{"formula": "TaZr3Mg5", "sg": "#44", "xc": "HSEsol", "electronic density of states near the Fermi level (within about 0.4 eV) [states/eV per atom]": 0.480, "mixing enthalpy with respect to I4/mmm Mg5Zr4 and I4/mmm Mg5Ta4 [meV per atom]": 13.23}